reaction Si3H8* → SiH3SiHSiH3* + H* on Si-terminated CoSi2(111) precovered with 6.3 CH2CHCH2 per nm², slab cell with a surface area of 1.12 nm² | harmonic transition-state theory on rev-vdW-DF2 (remark: this method missed its lab check on clean surfaces' barriers; the surface itself rearranges; an adsorbed state may be short-lived; the search may have missed a lower arrangement of the layer; the barrier may be too low, as DFT didn't follow the whole path) | log10 of the reverse rate constant in s⁻¹ at 300 °C, per site at unit coverages: 2.8
Mo(CH3)Cl4(ads) → MoCl4(ads) + CH3(ads) on Mo(110) | harmonic transition-state theory on RPBE//rev-vdW-DF2 (remark: only an estimate, as no saddle converged; a reactant or product has no intact minimum) | log10 of the reverse rate constant in s⁻¹ at 300 °C, per site at unit coverages: -1.0
HI* + O* → OH* + I* on Cu(111) | harmonic transition-state theory on RPBE//rev-vdW-DF2 (remark: probably too high; no saddle, as the path falls straight to the products) | log10 of the reverse rate constant in s⁻¹ at 300 °C, per site at unit coverages: -2.7
H atom transfer from adsorbed CH3CHC to the Si-terminated (112) surface of tetragonal MoSi2, leaving CH2CHC* | harmonic transition-state theory on optB88-vdW//rev-vdW-DF2 (remark: the same calculation in rev-vdW-DF2 missed its lab check on barriers) | log10 of the reverse rate constant in s⁻¹ at 300 °C, per site at unit coverages: 3.9
reaction Ni(tmeda)* + O* → Ni(CH3N(CH3)CH2CHN(CH3)CH3)* + OH* on Ni(111), tmeda: tetramethylethylenediamine | harmonic transition-state theory on RPBE//rev-vdW-DF2 | log10 of the reverse rate constant in s⁻¹ at 300 °C, per site at unit coverages: 2.4
*SiF3 → *SiF2 + *F on TaSi2(10-12) (Si-terminated) | harmonic transition-state theory on rev-vdW-DF2 (remark: this method missed its lab check on barriers; a lower minimum than the products' lies just after the saddle) | log10 of the reverse rate constant in s⁻¹ at 300 °C, per site at unit coverages: 13.1
reaction H2O* + O* → 2 OH* on Si-terminated PtSi(011) (axes b < a < c) | harmonic transition-state theory on rev-vdW-DF2 (remark: this method missed its lab check on barriers) | log10 of the reverse rate constant in s⁻¹ at 300 °C, per site at unit coverages: -5.6
surface reaction RhCl(PF3)2(ads) + AlCl2(ads) → Rh(PF3)2(ads) + AlCl3(ads) on Al/Rh-terminated RhAl(110) | harmonic transition-state theory on rev-vdW-DF2 (remark: this method missed its lab check on barriers) | log10 of the reverse rate constant in s⁻¹ at 300 °C, per site at unit coverages: 7.4